Computed values

| compound | symmetry | case | measured | theory | remark | result |
|---|---|---|---|---|---|---|
| GdPtP (11-20) | P-6m2 | 4.1 Å slab | - | r²SCAN | - | net spin moment 2.37 μB per atom |
| Nb<sub>3</sub>Mo<sub>5</sub> | Im-3m | neutral Mo-site vacancy (next to 2 Mo and 6 Nb), supercell size: 32 atoms, chemical potential limit: Nb-rich | - | r2SCAN+SOC | doubtful | formation energy 3.13 eV |
| VMo4GeSi2 | C2/c | Al substituting for Ge, 1 in 4 | - | BEEF-vdW | doubtful: it includes the strain energy of another functional's geometry | substitutional energy -0.46 eV |
| Sr8N4O | F-43m | - | - | vdW-DF-cx | - | average volume per atom 24.6 A^3/atom |
| Ca<sub>2</sub>MgPt<sub>4</sub>Al<sub>3</sub> | P-4m2 | Cd at the Mg position, 1 out of 4 | - | AM05 | - | D(E) averaged from about 0.4 eV below to about 0.4 eV above E<sub>F</sub> 0.442 states/eV per atom |
| ordered AgBr<sub>0.75</sub>I<sub>0.25</sub> | I-42m | neutral Br-site vacancy (site 1 of 2), 32 atoms per supercell, pure elements as reference | - | BEEF-vdW | - | formation energy 2.72 eV |
| Ti<sub>4</sub>CuAl<sub>5</sub> | P3m1 | neutral Al-site vacancy (site 5 of 5), 40-atom host supercell | - | vdW-DF2 | - | D(E) averaged from about 0.4 eV below to about 0.4 eV above E<sub>F</sub> 0.823 states/eV per atom |
| Hf<sub>4</sub>NiPd<sub>7</sub>Sn<sub>4</sub> | P-43m | - | - | r²SCAN | doubtful: the cell and its end members may not have kept one structure | ΔE<sub>mix</sub> vs. Fm-3m HfPd<sub>2</sub>Sn and Fm-3m HfNi<sub>2</sub>Sn 9.892 meV/atom |
| T′-La2CuO4 | I4/mmm | - | - | PBEsol+DMFT | - | largest long-lived d-shell local moment in the paramagnetic state 0.164 Bohr magnetons; max. instantaneous d moment 0.741 Bohr magnetons |
| copper sulphate (CuSO<sub>4</sub>) | Pnma | neutral Cu interstitial, 48-atom host supercell | - | HSE12s | not the ground state; doubtful | computed largest eigenvalue gap in the neighborhood of the Fermi level 2.374 eV |
| NaBa<sub>3</sub>Ta<sub>2</sub>O<sub>9</sub> | P-3m1 | neutral antisite Na on the Ba sublattice (site 1 of 2), 30 atoms per supercell, pure elements as reference | - | PET-OMat-S (machine-learned potential) | - | formation energy 4.76 eV |
| Al<sub>2</sub>PBi | I-42d | C at the P position, 1 out of 8 | - | r²SCAN | - | substitutional energy 2.21 eV |
| HfZr2Ru3 | P-3m1 | (10-10) surface, 3.9 Å film | - | HISS | doubtful: it includes the strain energy of another functional's geometry | specific surface energy 2.94 J/m^2 |
| PdAu<sub>4</sub>In (100) | C2/m | 17.4 Å slab | - | LDA | - | D(E) averaged from about 0.2 eV below to about 0.2 eV above E<sub>F</sub> 0.353 states/eV per atom |
| K<sub>4</sub>Ag<sub>2</sub>SbBi | Amm2 | - | - | N12 | - | ΔE<sub>f</sub> -0.23 eV per atom |
| zinc-blende mercuric telluride | - | P at the Te position, 1 out of 16 | - | PBEsol | - | computed E<sub>gap</sub> (HOMO-LUMO) 0.000 eV |
| magnesium orthogermanate (Mg<sub>2</sub>GeO<sub>4</sub>) | Pbam | (010)-oriented surface, 13.5 Å slab | Mg2GeO4 (spinel, Fd-3m): optical gap 5.1 eV (film, spectroscopic ellipsometry) | HSE06 | - | computed band gap E<sub>g</sub> 5.13 eV |
| CsKLaBiSe<sub>4</sub> | P2/m | - | - | r²SCAN | - | G<sub>VRH</sub> 18.73 GPa; E<sub>Hill</sub> 47.59 GPa; ΔE<sub>mix</sub> vs. P2/m Cs<sub>2</sub>LaBiSe<sub>4</sub> and P2/m K<sub>2</sub>LaBiSe<sub>4</sub> 23.66 meV/atom; isotropic Poisson ratio (VRH) 0.271; speed of sound (longitudinal, polycrystalline) 3.414 km/s; polycrystalline shear wave velocity 1.915 km/s |
| Mg<sub>2</sub>PdAu<sub>6</sub> (010) | C2/m | 5.9 Å slab | - | r²SCAN | - | specific surface energy 1.22 J/m^2 |
| Eu<sub>2</sub>PBr | R-3m | - | - | BEEF-vdW | - | D(E) averaged from about 0.2 eV below to about 0.2 eV above E<sub>F</sub> 1.789 states/eV per atom; Fermi-surface average of v<sub>F</sub> 0.473 10⁵ m/s; spin polarization near the Fermi level 98.57 %; highest spin magnetic moment among all atomic sites 6.619 Bohr magnetons |
| Y<sub>8</sub>As<sub>4</sub>PSe<sub>3</sub> | R-3m | neutral As interstitial, 32 atoms per supercell, pure elements as reference | - | r²SCAN | - | formation energy 3.45 eV |
| Mn<sub>3</sub>B<sub>2</sub> | P4/mbm | - | - | PET-OMat-S (machine-learned potential) | - | G<sub>VRH</sub> 156.5 GPa; E<sub>Hill</sub> 381.5 GPa; elastic modulus C<sub>11</sub> 412.7 GPa; elastic modulus C<sub>12</sub> 107.8 GPa; elastic modulus C<sub>13</sub> 160.7 GPa; elastic modulus C<sub>33</sub> 355.2 GPa |
| SrTcO3 | C2/m | (001) surface, 8.2 Å film | - | LDA | - | ionization energy 4.34 eV |
| Sc<sub>3</sub>Mn<sub>2</sub>IrSn<sub>2</sub>Ge | Pm | - | - | PBEsol | - | ΔE<sub>f</sub> -0.54 eV per atom |
| YAu<sub>4</sub>Zn<sub>3</sub> (10-10) | R-3m | 6.4 Å slab | - | PBEsol | - | average nearest-neighbour interatomic distance 2.652 Å; distance between the top and bottom atomic planes of the slab 5.697 Å; shortest interatomic contact 2.518 Å |
| ScW<sub>2</sub>Fe<sub>9</sub> | R-3m | - | - | PBEsol | doubtful: the average over energy may be far from the value at the Fermi level itself, and can even change the other way | D(E) averaged from about 0.4 eV below to about 0.4 eV above E<sub>F</sub> 1.262 states/eV per atom |
| ordered PtS<sub>0.75</sub>SeTe<sub>0.25</sub> | Cm | neutral Se-site vacancy (site 1 of 4), 24 atoms per supercell, pure elements as reference | - | PET-OMat-S (machine-learned potential) | doubtful: it includes the strain energy of another functional's geometry | formation energy 1.14 eV |
| BaSbAs | P2<sub>1</sub>/m | - | - | r²SCAN | - | lattice parameter along the a axis 4.684 Å; unit-cell parameter b 4.323 Å; c lattice constant 9.932 Å |
| ordered ZnSe<sub>0.25</sub>S<sub>0.75</sub> | Cm | - | - | Stillinger-Weber (force field) | - | compression modulus 79 GPa |
| ordered Zr<sub>0.75</sub>Ti<sub>0.25</sub>As (11-20) | P3m1 | 9.3 Å slab | - | HSE06 | - | work function Φ 3.96 eV |
| ScLaSe<sub>3</sub> | P2<sub>1</sub>/m | - | - | HSE06 | - | computed band gap E<sub>g</sub> 1.67 eV |
| BaIrGaO<sub>6</sub> (11-20) | P312 | 5.2 Å slab | - | LDA | - | CBM depth below vacuum 5.13 eV |